First-principles data

At the rev-vdW-DF2 level, CH₂OH/Rh(211) precovered with hfac at a density of 1.7 nm⁻² (1.78 nm² cell, hfac: hexafluoroacetylacetonate) (remark: the layer has a lower arrangement that the search missed; the search may have missed a lower arrangement of the layer) shows a shortest C–Rh bond length between adsorbate and surface of 2.04 Å, a shortest O–Rh bond length between adsorbate and surface of 2.18 Å, a d(C–H) in the adsorbate of 1.10 Å, a d(C–O) in the adsorbate of 1.45 Å and a d(O–H) in the adsorbate of 0.98 Å.